{"compound": "(101) surface of α-cristobalite SiO2 with 4.9 Q³ silanols per nm²", "system": "reaction O-H* + Al(OiPr)3 → O-Al(OiPr)2* + iPrOH (first ligand exchange), 1.63 nm² cell", "method": "r2SCAN+rVV10", "remark": "not checked against measurements", "E(pre-reaction complex) − E(surface) − E(gas-phase reactant) [eV]": -2.19, "reaction energy from separated reactants to separated products [eV]": -1.72, "net energy change from isolated reactants to isolated products at the most favorable site examined [eV]": -1.91, "E(adsorbed products before desorption) − E(separated reactants) [eV]": -2.73, "energy cost of releasing the product molecule from the surface into the gas phase [eV]": 1.00}
{"compound": "elementary step N2H4* ⟶ NH2NH* + H* on a Ru(10-15) surface precovered with 2,4-dimethylpentadienyl (C7H11) at 1.2 nm⁻²", "system": "1.69 nm² cell, dmpd: 2,4-dimethylpentadienyl", "method": "r2SCAN+rVV10//rev-vdW-DF2", "remark": "not checked against measurements", "energy change of the surface reaction, each species adsorbed on its own [eV]": -0.78}